Calculated properties

Q: What does PET-OMat-S+D3(BJ) (machine-learned potential) give for trigonal Zr<sub>2</sub>Sn<sub>2</sub>S<sub>7</sub>Se (P3m1)?
A: The lowest optical phonon at the zone centre (negative if imaginary) is 20.83 cm⁻¹.

Q: What does PBEsol give for PbBeZn2Te4 (P3m1)?
A: The volume is 29.6 Å³ per atom.

Task: estimate the HSE03 result for tetragonal LiPd<sub>8</sub> (I4/mmm).
Answer: computed band gap 0.00 eV

Task: estimate the AM05 result for tetragonal TiZrHf<sub>6</sub>As<sub>2</sub> (P4/mmm) (remark: doubtful: it includes the strain energy of another functional's geometry).
Answer: energy of formation 0.14 eV per atom

Task: estimate the PBEsol+D3(BJ) result for chalcopyrite cadmium germanium phosphide (I-42d).
Answer: computed smallest direct gap 0.740 eV
In the lab, it shows a band gap of 1.8 eV (0 K).

Task: estimate the r2SCAN+D3(BJ) result for orthorhombic AtBr<sub>2</sub>Cl (Cmc2<sub>1</sub>).
Answer: energy of formation -0.49 eV per atom

Q: What does vdW-DF-cx give for hexagonal Nb<sub>2</sub>MgB<sub>6</sub> (P6/mmm) (remark: doubtful: it includes the strain energy of another functional's geometry)?
A: The energy of formation is -0.65 eV per atom.

Q: What does GFN1-xTB (tight binding) give for rhombohedral Al<sub>5</sub>In<sub>2</sub>P<sub>3</sub>As<sub>4</sub> (R3m) (pressure: 4 GPa)?
A: The volume is 21.6 Å³ per atom.